Calculations on the complex formed by S on the O site and Be on the Ga site in monoclinic Ga$_{2}$O$_{3}$ (charge -1, on the Ga site with 4 O at 1.84 to 1.87 Å and the O site with 3 Ga at 1.84 to 1.94 Å, atom: Be with 3 O at 1.62 to 1.68 Å and 1 S at 2.13 Å, part of the defect) with HSE06 ΔSCF on r²SCAN geometries (remark: such values missed their lab check, which had only other elements) yield a Be 1s XPS chemical shift vs. Be on the Ga site (q = -1) of -0.24 eV.
Calculations on the complex formed by a H interstitial and F on the O site in wurtzite BeO in P6$_{3}$mc (charge -2, atom: Be with 1 H at 1.40 Å, 3 O at 1.71 to 1.93 Å, 1 F at 1.75 Å and 2 Be at 2.07 to 2.20 Å, 1.4 Å from the defect) with PBEsol ΔSCF on r²SCAN geometries (remark: such values missed their lab check, which had only other elements) yield a ΔE$_{B}$(Be 1s) relative to the perfect crystal of -2.01 eV.
With r²SCAN ΔSCF, we obtain for the complex formed by a missing N atom and Be on the B site in h-BN in P6$_{3}$/mmc (at the measured lattice, charge +2, atom: Be with 3 N at 1.56 to 1.89 Å, part of the defect) (remark: such values missed their lab check, which had only other elements) a Be 1s XPS chemical shift vs. Be on the B site (q = -1) of 5.11 eV.
Calculations on the complex formed by Be on the Ga site and Al on the Ga site in wurtzite GaN (charge -1, atom: Be with 4 N at 1.82 to 1.85 Å, part of the defect) with PBEsol ΔSCF on r²SCAN geometries (remark: such values missed their lab check, which had only other elements) yield a Be 1s XPS chemical shift vs. Be on the Ga site (q = -1) of 0.06 eV.
Calculations on Be on Al's site next to a vacancy of N in wurtzite AlN in P63mc (charge 0, atom: Be with 3 N at 1.71 Å, part of the defect) with HSE06 ΔSCF on r²SCAN geometries (remark: such values missed their lab check, which had only other elements) yield a Be 1s XPS chemical shift vs. Be on the Al site (q = -1) of 0.72 eV.
Calculations on the complex formed by Te on the As site and Be on the Ga site in zincblende GaAs in F$\bar{4}$3m (charge 0, atom: Be with 3 As at 2.26 Å and 1 Te at 2.51 Å, part of the defect) with PBEsol ΔSCF on r²SCAN geometries (remark: such values missed their lab check, which had only other elements; one k-point can split like atoms by about 0.3 eV; less sure, as charge may have moved towards the hole) yield a Be 1s XPS chemical shift vs. Be on the Ga site (q = -1) of 0.42 eV.
With HSE06 ΔSCF on r²SCAN geometries, we obtain for Be on Hf's site in monoclinic HfO2 in P21/c (charge 0, atom: Be with 3 O at 1.54 to 1.62 Å and 1 Hf at 2.78 Å, part of the defect) (remark: such values missed their lab check, which had only other elements; metastable, as the same atoms form a lower defect) a Be 1s XPS chemical shift vs. Be on the Hf site (q = -2) of 0.90 eV.
Calculations on the complex formed by Cl on the C site and Be on the Si site in 4H-SiC in P6$_{3}$mc (4H polytype, charge -1, on the Si site with 4 C at 1.88 to 1.89 Å and the C site with 4 Si at 1.88 to 1.90 Å, atom: Be with 3 C at 1.81 Å and 1 Cl at 2.22 Å, part of the defect) with r²SCAN ΔSCF (remark: such values missed their lab check, which had only other elements) yield a Be 1s XPS chemical shift vs. Be on the Si site (q = -2) of 1.17 eV.